Simulation summary

Calculations on the first transition state in the aqueous cleavage of the Ga-N bond of Ga(OH)2(H2O)-NHGa(OH)2(H2O) (a cluster model of GaN) by oxalic acid (3 further explicit waters, etchant at 1 mol/L, a path on which the metal first binds the new group; at this point: Ga-O forms and H transfer) with B3LYP-D4/C-PCM yield a d(Ga–N) for the bond to the leaving group of 2.004 Å, an imag. freq. (abs. value) of 98 cm-1, a forming Ga–O bond distance of 2.265 Å and a forming bond–leaving group bond angle of 80 °.